Task: estimate the r2SCAN+U result for the barium iron oxide BaFeO3 (C2/c).
Answer: formation energy from the elements -2.13 eV/atom

Task: estimate the r2SCAN+rVV10 result for Bi4Se3S3 (P21/m).
Answer: calculated bandgap 1.37 eV

Q: What does HSE give for Na4SiS4 (P-421c)?
A: The calculated bandgap is 3.98 eV.

Task: estimate the HSE result for aphthitalite (K3Na(SO4)2).
Answer: calculated bandgap 7.46 eV